First-principles data

crystal, space group, system, method, remark, ionization energy [eV]
h-boron nitride, "P63/mmc, #194", "2D slab, N = 2 layers", rMGGAC, -, 6.19
CdHg2Se3 (cadmium mercury selenide), "Cc, #9", "(010)-oriented surface, d_slab = 13.0 Å", PBEsol, -, 5.32
(010) Ag2HgGeSSe3 surface, "Cm, #8", d_slab = 8.3 Å, WC, -, 5.65
lanthanum orthovanadate (LaVO4), "I41/a, #88", "(001)-oriented surface, d_slab = 14.8 Å", HSE06, -, 7.82
(010) ordered In0.6Al0.4P0.8As0.2 surface, "Imm2, #44", d_slab = 8.1 Å, PBEsol, -, 5.21
Al2Se3, Imm2, "(110) surface, 10.9 Å film", HSE03, -, 6.79
rubidium hexaiodopalladate(IV) (Rb2PdI6), "I4/m, #87", "(101)-oriented surface, d_slab = 12.7 Å", PBEsol, -, 5.40
(010) SrTlO2Br surface, "P21/m, #11", d_slab = 6.5 Å, HSE06, -, 6.21
LiYS2, I41/amd, "(110) surface, 9.5 Å film", PBEsol, -, 4.77
(110) Cu2SnS2Se surface, "Cmc21, #36", d_slab = 11.6 Å, r2SCAN, -, 5.08
TeSe2, "R-3m, #166", "2D slab, N = 5 layers", MGGAC, -, 5.84
RhSbS3, -, "substitutional Ir impurity at the Rh site in a sheet, site fraction 1/8", HSE06, -, 5.53
CsMgTlCl6 (cesium magnesium thallium chloride), "P312, #149", "(11-20)-oriented surface, d_slab = 9.9 Å", HISS+SOC, -, 8.47
(010) TiSi3C4 surface, "Cm, #8", d_slab = 7.8 Å, LDA, -, 5.13
ordered InTe0.5S0.5, -, "substitutional P impurity at the S site in a sheet, site fraction 1/9", HSE12, doubtful, 6.25
(11-20) Sr3SSe2 surface, "P-3m1, #164", d_slab = 8.7 Å, HSE06, -, 4.75
ordered In0.625Ga0.375Te0.25Se0.75, "Cm, #8", "2D slab, N = 2 layers", N12, doubtful, 5.18
(001) ordered BaSe0.5Te0.5 surface, "Pmmn, #59", d_slab = 9.6 Å, PBEsol, -, 4.09
SrHfSb2 (strontium hafnium antimonide), "R-3m, #166", "(11-20)-oriented surface, d_slab = 8.4 Å", r2SCAN, -, 3.88
InGeS3, -, "Te substituting for S in a sheet, 16.7% Te", r2SCAN, doubtful, 6.36
(100) Cs3H2F surface, "I4/mmm, #139", d_slab = 4.3 Å, HLE17, -, 4.18
(100) CuSbSe surface, "Pmn21, #31", d_slab = 3.8 Å, r2SCAN, -, 4.77
Rb2LiAlH6, Fm-3m, "(110) surface, 11.3 Å film", LDA, -, 4.21
kaolinite (H4Al2Si2O9), -, "2D slab, N = 2 layers", PBEsol+D3(BJ), doubtful, 8.19